Computed values

HSE06 gives P6 Si1 Sn5 (Cm) (remark: doubtful: it includes the strain energy of another functional's geometry) an energy of mixing from SnP and SiP in the R3m structure of 19.35 meV/atom.